{"compound": "Sc2(SeO3)3", "space_group": "P63/m", "method": "r2SCAN", "electronic contribution to the dielectric constant": 3.23, "ionic dielectric constant": 4.77, "refractive index n": 1.80, "optical birefringence": 0.080, "sub-gap reflectivity R": 0.081, "clamped-ion polarisability [Å³ per formula unit]": 22.7}
{"compound": "SrBi2O6", "space_group": "P-31m", "method": "r2SCAN", "electronic contribution to the dielectric constant": 4.05, "ionic dielectric constant": 6.79, "refractive index n": 2.01, "optical birefringence": 0.319, "sub-gap reflectivity R": 0.113, "clamped-ion polarisability [Å³ per formula unit]": 17.4}